Computed values

Within DD-PBE0 on HSE06 geometries, the O–H complex (O_N–H_i) in sinoite (disilicon dinitride oxide) (charge -1, spin 1/2, about C1 symmetry, nucleus: O with 2 Si at 1.63 Å, part of the defect, 3.88 Å from the atom with the most spin) (remark: this charge is never the stable one) is found to have an isotropic ¹⁷O hyperfine coupling a of -2.51 MHz, an axial ¹⁷O hyperfine coupling b (A∥ = a + 2b) of -0.36 MHz, a quadrupole coupling eQVzz/h of ¹⁷O of -5.28 MHz and a net spin on the atom (in its Voronoi cell) of 0.002 electrons.
gaseous InCl2(SMe) (name: dichloro(methanethiolato)indium) was studied in ωB97X-D3(BJ), where its shortest In-Cl distance (center to ligand) equals 2.294 Å, its longest In-Cl distance (center to ligand) equals 2.307 Å, its In-S distance equals 2.327 Å, its Cl-In-Cl angle equals 116 degrees, its smallest Cl-In-S angle equals 119 degrees and its largest Cl-In-S angle equals 125 degrees.
Within scalar-relativistic PBE0, an isolated neutral Br–Cs atom pair (pair energy minus the sum of the isolated-atom energies, lowest state found) (remark: not checked against measurements) is found to have an interaction energy (0.7 Å apart) of 952.8 eV, an interaction energy (0.8 Å apart) of 580.7 eV, an interaction energy (0.9 Å apart) of 368.7 eV, an interaction energy (1 Å apart) of 245.0 eV, an interaction energy (1.1 Å apart) of 167.9 eV and an interaction energy (1.2 Å apart) of 117.0 eV.
H2O adsorbed on a full inhibitor layer of bis(dimethylamino)dimethylsilane (bound by SiMe2(NMe2)2 + H* → SiC4H12N* + C2H7N; 3.1 per nm²) on amorphous Ta2O5 with 4.7 OH/nm² (1.27 nm² periodic slab model) was studied in transition-state theory on ωB97M-V//r²SCAN+rVV10 (remark: r2SCAN+rVV10 missed its lab check on layers' densities and losses; one patch of a glass that a learned potential made; the slab has a lower form), where its Arrhenius activation energy of molecular desorption (250 °C) equals 0.66 eV, its log10 of the rate constant of molecular desorption in s⁻¹ (150 °C) equals 8.3, its log10 of the rate constant of molecular desorption in s⁻¹ (250 °C) equals 9.8, its log10 of the rate constant of molecular desorption in s⁻¹ (350 °C) equals 10.8 and its log10 of the rate constant of molecular desorption in s⁻¹ (450 °C) equals 11.5.
CFC(O)CCO adsorbed on the Cu(111) surface was studied in optB88-vdW//rev-vdW-DF2 (remark: the same calculation in rev-vdW-DF2 missed its lab check), where its formation energy (against H2O(g), CH4(g), HF(g) and H2(g)) equals 8.50 eV.
Within r²SCAN on r²SCAN+rVV10 geometries, a Mo atom (in ClMoO2; bonded to 2 O and Cl, and to O of the surface) of reacted MoO2Cl2 (split into ClMoO2 (on O and Ru) and Cl (on Ru)) on Ru(0001)-p(2×2)-O (θ = 1/4, hcp sites) (surface concentration Γ = 0.99 nm⁻²) (remark: other products may be lower) is found to have a Bader charge of Mo (ground state) of 2.25 e, a Bader charge of Mo (with the core hole, counting its charge) of 1.80 e and an adsorbate's gain of Bader electrons with the core hole (which overstates the charge transfer) of 1.17.
Within r²SCAN+rVV10, the etch step *InF2 + HF(g) → *InF2-F + H (on 1 O) (HF splitting its H-F bond) on fluorinated bixbyite In2O3(111) surface with 3.4 bridging F/nm² (lateral cell size: 1.78 nm²) is found to have a computed gap of the thin slab with its surface states (before the step) of 1.73 eV and a computed gap of the thin slab with its surface states (with the products adsorbed) of 1.75 eV.
AlH3Cl adsorbed on the Co(0001) surface was studied in rev-vdW-DF2, where its net Bader charge on the adsorbate equals 0.18 e, its work function change on adsorption (one adsorbate per 0.85 nm²) equals 0.36 eV and its highest harmonic wavenumber of the adsorbate equals 1666 cm-1.
An ordered monolayer of the thiol C12H23F3S (R-SH → RS* + ½ H2, R = 12,12,12-trifluorododecyl) on bare W(110) (3.54 molecules per nm², 1 per cell) was studied in optB88-vdW on rev-vdW-DF2 geometries (remark: this kind of calculation missed its lab check; such changes were mostly too negative; noisy by about 0.05 eV), where its change in work function on coating equals -1.49 eV.
ordinary Si–O bond in the vicinity of the interface of amorphous SiO2 on amorphous InGaZnO4 (0.4 Å into the amorphous InGaZnO4 from interface 1, total charge 0, reaction: Si-O + H2S → Si-SH + H-O) was studied in RPBE + transition-state theory with a kT/h prefactor (remark: one path at one site in one model; not checked against measurements), where its log10 of the zero-point-corrected forward rate per second (at 125 °C) equals -25.9, its log10 of the zero-point-corrected forward rate per second (at 400 °C) equals -9.8, its log10 of the zero-point-corrected reverse rate per second (at 125 °C) equals -7.3 and its log10 of the zero-point-corrected reverse rate per second (at 400 °C) equals 1.2.
Within r²SCAN+rVV10, a freestanding (101)-oriented rutile GeO2 (P42/mnm) film 6 cation layers thick (under +2% biaxial strain, clean surfaces) (remark: not checked against measurements) is found to have a mean bond length in cation layer 1 (counted from the surface, mean of both faces) of 1.833 Å, a mean bond length in cation layer 2 (counted from the surface, mean of both faces) of 1.903 Å and a mean bond length in cation layer 3 (counted from the surface, mean of both faces) of 1.901 Å.
Within r²SCAN+rVV10, the etch step (*O)3Si(OH) + HF(g) + H2O(g) → (*O)2SiF(OH) + *OH + H2O(g) (HF breaking the Si-O back bond, with H2O as the proton's relay) on amorphous SiO2 with 4.1 OH per nm² (at a site where one Si atom starts bonded to O at 1.59, O at 1.61, O at 1.64, O at 1.65 Å, 1.45 nm² cell) (remark: one patch of a glass that a learned potential made; one site of one small amorphous model; the surface is metastable, as it has a lower form) is found to have a Si-F distance at the transition state (a bond that the reaction forms) of 1.75 Å, a O-H distance at the transition state (a bond that the reaction forms, shorter of two) of 1.02 Å, a O-H distance at the transition state (a bond that the reaction forms, longer of two) of 1.42 Å, a F-H distance at the transition state (a bond that the reaction breaks) of 1.51 Å, a O-H distance at the transition state (a bond that the reaction breaks) of 1.07 Å and a Si-O distance at the transition state (a bond that the reaction breaks) of 1.76 Å.
Within RPBE on rescaled r²SCAN geometries, Cl trapped at a vacancy of Ni in Ni3Al (space group Pm-3m) (Cl next to 4 Ni and 4 Al, including the vacancy's formation, Cl taken from Cl2 gas, removed Ni referred to the pure element) (remark: not checked against measurements; run without spin, though r2SCAN would give the crystal moments) is found to have a solution energy (without zero-point energy) of 2.35 eV and a solution energy (with zero-point energy from r2SCAN) of 2.38 eV.
the (101) boundary between two Pca21 HfO2 domains whose polarizations differ by 90° and meet head to tail (a twin that exchanges a and c, by the operation (c,-b,a)) was studied in r²SCAN+rVV10 (remark: not checked against measurements), where its wall energy equals 663.3 mJ/m², its barrier for the whole wall to move one step (with oxygen staying in its cation tetrahedron) equals 87.9 mJ/m², its field that removes the barrier for the whole wall to move at 0 K (with oxygen staying in its cation tetrahedron) equals 10 MV/cm, its change in polarization across the wall (with oxygen staying in its cation tetrahedron) equals 75.0 μC/cm² and its expansion across the wall equals 3 pm.
gaseous [HfI4]2 was studied in PBE0-D3(BJ), where its dipole moment equals 1.36 D, its HOMO energy equals -7.45 eV, its computed HOMO-LUMO gap equals 3.94 eV, its zero-point energy equals 14.2 kJ/mol, its standard entropy at 298 K equals 691 J/(mol K) and its harmonic wavenumber of the strongest infrared band equals 200 cm-1.
Within RPBE ΔSCF on r²SCAN+rVV10 geometries, a C atom (in C3NiO3; bonded to O and Ni, and to Ni of the surface) of reacted Ni(CO)4 (split into C3NiO3 (on Ni and Si) and CO (on Ni)) on bare NiSi(010), in the setting Pnma, whose b is the shortest axis (coverage 0.89 per nm²) (remark: its lab check passed, but had no case like this; the thin slab distorts; the surface is metastable, as it has a lower form; other products may be lower) is found to have a core-level C 1s binding energy (from the Fermi level, calibrated to one measured line) of 285.93 eV.